{"formula": "Ga2SiO5", "sg": "P-1", "xc": "r²SCAN+rVV10", "net magnetic moment [μB/atom]": 0.00}
{"formula": "W3Ru3Cd", "sg": "Cm", "xc": "DFT-r2SCAN", "remark": "the magnetic order is undecided", "net magnetic moment [μB/atom]": 0.01}
{"formula": "Sr3FeSbO7", "sg": "I4mm", "xc": "r²SCAN+U", "net magnetic moment [μB/atom]": 0.00}
{"formula": "Sc2WN4", "sg": "Pnma, #62", "xc": "r²SCAN+rVV10", "net magnetic moment [μB/atom]": 0.00}